DFT results

Formula & Space group & Functional & Result \\
\hline
TaAsO5 & P4/nmm & PBE & elastic constant C33 152.5 GPa; elastic constant C44 50.58 GPa \\
NiAl$_7$ & I4/mmm & PBEsol & elastic constant C33 181.0 GPa; elastic constant C44 58.58 GPa \\
BaYbPBr & R3m & PBE & elastic constant C33 47.94 GPa; elastic constant C44 15.96 GPa \\
InBP$_2$ & P3m1 & PBEsol & elastic constant C33 259.2 GPa; elastic constant C44 40.28 GPa \\
InAlTe2 & P-6m2 & r2SCAN+D3(BJ) & elastic constant C33 28.63 GPa; elastic constant C44 7.97 GPa; Poisson's ratio (Hill average) 0.248 \\
ZnSnO$_3$ & R32 & LDA & elastic constant C33 254.6 GPa; elastic constant C44 61.15 GPa; Poisson's ratio (Hill average) 0.344; longitudinal speed of sound in a polycrystal 6.267 km/s; transverse speed of sound in a polycrystal 3.059 km/s; elastic Debye temperature 457.4 K \\
Li$_4$TaBiV$_2$O$_{12}$ & R3 & PBEsol & elastic constant C33 218.6 GPa; elastic constant C44 41.19 GPa; highest zone-centre vibration of the computed cell 873.3 cm⁻¹; Poisson's ratio (Hill average) 0.287; longitudinal speed of sound in a polycrystal 5.483 km/s; transverse speed of sound in a polycrystal 2.997 km/s \\
ZnAlGaSe$_4$ & I$\bar{4}$ & PBE & elastic constant C33 60.93 GPa; elastic constant C44 32.50 GPa; highest zone-centre vibration of the computed cell 351.5 cm⁻¹; energy of mixing from ZnAl2Se4 and ZnGa2Se4 in the I-4 structure 1.341 meV/atom; Poisson's ratio (Hill average) 0.237; longitudinal speed of sound in a polycrystal 3.898 km/s \\
ordered Sc$_{0.5}$In$_{0.5}$N & P3m1 & r2SCAN+D3(BJ)-ATM & elastic constant C33 162.3 GPa; elastic constant C44 53.70 GPa; Poisson's ratio (Hill average) 0.345; longitudinal speed of sound in a polycrystal 6.336 km/s; transverse speed of sound in a polycrystal 3.082 km/s; elastic Debye temperature 419.7 K \\
KRbSn2O3 & R-3m & LDA & elastic constant C33 57.75 GPa; elastic constant C44 17.41 GPa; highest zone-centre vibration of the computed cell 719.1 cm⁻¹; Poisson's ratio (Hill average) 0.205; longitudinal speed of sound in a polycrystal 3.788 km/s; transverse speed of sound in a polycrystal 2.307 km/s \\
NbW$_2$CN$_2$ & P$\bar{6}$m2 & LDA & elastic constant C33 889.5 GPa; elastic constant C44 240.2 GPa \\
Ta$_5$NbN$_6$ & P$\bar{6}$2m & PBEsol & elastic constant C33 707.4 GPa; elastic constant C44 201.0 GPa; Poisson's ratio (Hill average) 0.254; longitudinal speed of sound in a polycrystal 6.637 km/s; transverse speed of sound in a polycrystal 3.813 km/s; elastic Debye temperature 562.9 K \\